Within mBEEF, an antimony substitutional on arsenic (Sb(As)) (9-fold site) in SrRh₆As₄ in P-6m2 (substitution level 1/12) (remark: doubtful: it includes the strain energy of another functional's geometry) is found to have a substitution energy of 0.35 eV.
Within DFT (PBEsol), LaTiNi₂Ge₂ in P-3m1 is found to have a density of states within about 0.2 eV of the Fermi level of 0.642 states/eV per atom, a shear modulus (Hill average) of 65.05 GPa, a Young's modulus (Hill average) of 166.5 GPa, an elastic constant C11 of 246.3 GPa, an elastic constant C12 of 97.22 GPa and an elastic constant C13 of 72.66 GPa.
Within r2SCAN+D3(BJ), Bi₂In₂GaSbSe₉ in Cm is found to have a mean electron effective mass of 0.19 m_e.
HfZn₃Ga₃ in R-3m was studied in MACE-MPA-0 (machine-learned potential), where its formation energy equals -0.18 eV/atom.
Within DFT-LDA, the (11-20) surface of Al2B2P3Sb in R3m (9.1 Å film) is found to have an electron affinity of 4.67 eV.
Within BLYP, a molybdenum substitutional on bismuth (Mo(Bi)) in Ba₂BiTaO₆ in R-3 (substitution level 1/4) (remark: doubtful: it includes the strain energy of another functional's geometry) is found to have a substitution energy of -0.97 eV.
Co₃RhTe₄Br₄ in R3m was studied in HLE17, where its hole mass (harmonic mean over directions) equals 1.529 m_e.
A nanosheet of HfNbSn₂S₈ in Pm (2-layer stack) was studied in r2SCAN+D3(BJ), where its density of states within about 0.2 eV of the Fermi level equals 0.352 states/eV per atom.
Within OFR2, B2 RuAl is found to have a density of states within about 0.4 eV of the Fermi level of 0.758 states/eV per atom.
Within HSEsol, a film, in (001) orientation, of Ca₂CdO₃ (≈10-Å-thick layer, film plane {110} in the underlying cubic frame, outermost Ca exchanged for Sr) is found to have an electron affinity of 1.09 eV.
Within HSE06 hybrid DFT, a manganese substitutional on aluminum (Mn(Al)) (site 1 of 2) in D022 VAl₃ (x_Mn = 6.67%) (remark: doubtful: the average over energy may be far from the value at the Fermi level itself, and can even change the other way) is found to have a density of states within about 0.4 eV of the Fermi level of 0.168 states/eV per atom.
A neutral oxygen interstitial (Oᵢ) in CsAgZrF₆ in P312 (27 atoms/cell) was studied in DFT-LDA, where its net spin moment of the cell equals 2 μB and its largest spin moment on one atom equals 0.618 μB.
Within r2SCAN meta-GGA, an YNi₄As₂(001) slab in P4₂/mnm (9.3 Å thin film) is found to have a surface energy of 1.66 J/m2.
Fe₆CoPt₂Ni in P4mm was studied in OFR2, where its density of states within about 0.4 eV of the Fermi level equals 0.763 states/eV per atom, its spin polarisation near the Fermi level equals -44.68 % and its largest spin moment on one atom equals 3.001 μB.
A neutral cadmium monovacancy (V(Cd)) in PbCdSe₂ in R3m (28-atom supercell, elemental reference states) was studied in HSE06 hybrid DFT (remark: doubtful: it includes the strain energy of another functional's geometry), where its formation energy equals 3.55 eV.
A cadmium substitutional on indium (Cd(In)) in TiAl3-type Pd₃In (substitution level 1/8) was studied in r2SCAN meta-GGA, where its lattice constant a equals 4.124 Å, its lattice constant c equals 7.513 Å, its mean distance from the doped site to its 12 nearest neighbours equals 2.836 Å and its change in volume per atom equals -0.076 %.
SrPtPoO₆ in P312 was studied in HSE06 hybrid DFT, where its calculated widest gap near the Fermi level equals 2.548 eV and its calculated gap between filled and empty levels equals 2.548 eV.
A sheet of NaTaBr6 in C2/m (2 layers) was studied in HSE06+D3, where its calculated band gap equals 3.01 eV.
Within PET-OMat-S (machine-learned potential), PdAu3In3Sn3 in P3m1 (remark: without LO-TO splitting) is found to have a highest zone-center phonon frequency of 155 cm-1.
Within GFN1-xTB (tight binding), a neutral oxygen interstitial (Oᵢ) in ordered Sn₀.₁Ge₀.₃Si₀.₆ in Imm2 (30 atoms/cell) is found to have a calculated gap between filled and empty levels of 0.164 eV.
Within DFT (PBEsol), a neutral Cu interstitial in ZrVO4 in P2/c (24-atom cell) is found to have a density of states within about 0.4 eV of the Fermi level of 0.361 states/eV per atom, a spin polarisation near the Fermi level of 97.28 %, a net spin moment of the cell of 5 μB and a largest spin moment on one atom of 1.111 μB.
Within r2SCAN+rVV10, a neutral antimony monovacancy (V(Sb)) (site 4 of 6) in InAl₅Sb₆ in P3m1 (48 atoms/cell) is found to have a calculated gap between filled and empty levels of 0.000 eV.
A silver substitutional on aluminum (Ag(Al)) (next to 3 C) in Al₈C₃N₄ in R-3m (substitution level 1/24) was studied in r2SCAN meta-GGA, where its density of states within about 0.4 eV of the Fermi level equals 0.110 states/eV per atom.
The (100) surface of YWN3 in Ama2 (7.5 Å film) was studied in HSE06 hybrid DFT, where its surface energy equals 1.37 J/m2.
Within HSE06 hybrid DFT, a neutral Cu vacancy (site 2 of 7) in AuCu14Al in Amm2 (48-atom cell, from the pure elements) (remark: doubtful: it includes the strain energy of another functional's geometry) is found to have a formation energy of 1.16 eV.
A zinc substitutional on antimony (Zn(Sb)) in Cs₃SbTe₃ in R3m (substitution level 1/4) was studied in r2SCAN+rVV10, where its net spin moment of the cell equals 1 μB and its largest spin moment on one atom equals 0.109 μB.
Within r2SCAN+SOC, ordered Ta₀.₂₅Nb₀.₇₅AsSe in C2 is found to have a volume of 19.0 Å³/atom.
an ordered ScSe₀.₈S₀.₂(100) slab in I4/m (8.5 Å thin film) was studied in DFT (PBEsol), where its surface energy equals 0.82 J/m2.
The (100) surface of MgAc2O4 in I4/mmm (5.9 Å film) was studied in HISS, where its calculated smallest direct gap equals 2.952 eV.
Within r2SCAN meta-GGA, a bismuth substitutional on indium (Bi(In)) (4-fold site) in tetragonal InTe in I4/mcm (substitution level 1/16) (remark: doubtful) is found to have a substitution energy of 1.18 eV.
A chlorine substitutional on sulfur (Cl(S)) (site 2 of 2) in Y₄GaAsS₂ in P2/m (substitution level 1/8) was studied in DFT-LDA (remark: doubtful: it includes the strain energy of another functional's geometry), where its substitution energy equals 1.09 eV.
The (100) surface of TbAgTe2 in P-421m (3.5 Å film) was studied in PBEsol+SOC (remark: not the ground state), where its largest spin moment on one atom equals 5.506 μB and its largest orbital moment on one atom, in size equals 1.711 μB.